Calculated properties

## SrPtSb in P-6m2, neutral H interstitial, 24-atom cell, from the pure elements
r²SCAN results
E_form: 0.08 eV

## Ba2NbN3 (001) surface in C2/c, No. 15, slab thickness = 13.1 Å
HSE06 results
avg. NN distance rNN: 2.174 Å
film thickness measured between the outermost atomic centers: 11.60 Å
minimum interatomic distance: 1.849 Å